DFT results

hybrid DFT (HSE06) gives an N vacancy in an O-enriched stack of amorphous HfO<sub>2</sub> between TiN(001) electrodes, 5.2 extra O per nm² (in the electrode, 4.3 Å from interface 1, coordinated by 6 Ti, 8.6×10¹³ cm⁻²) (remark: one site in one model; includes another atom's leaving its site; includes a wider rearrangement of the stack; not checked against measurements) a defect formation energy, E<sub>F</sub> set by the metal electrode, μ from the total energy of the N<sub>2</sub> molecule of 2.14 eV.